r²SCAN gives MoV4Ti (space group F-43m) a shear modulus of elasticity of 23.2 GPa, a Young modulus of 66.8 GPa, a Poisson ratio of 0.44, a crystallographic density D_x of 6.71 g/cm^3, a K of 194 GPa and a universal anisotropic index of 0.11.
r²SCAN predicts that InMgCa (space group Pnma) has an interband imaginary permittivity ε″ at 3 eV of 8.2 and an interband imaginary permittivity ε″ at 5 eV of 4.3.
r²SCAN gives Sn3PtLa (space group P21/m) a principal component of the electric field gradient at the lanthanum site of -8.45 ×10²¹ V/m², a La quadrupolar asymmetry parameter η_Q of 0.68, a La NQCC (absolute value) of 42.1 MHz and a maximum lanthanum nuclear quadrupole resonance (NQR) frequency of 8.58 MHz.
r²SCAN+rVV10 predicts that Co(C4H6N8)(N3)2 (space group P-1) has a conduction-band effective mass at 6° from the a axis of 19 m_e.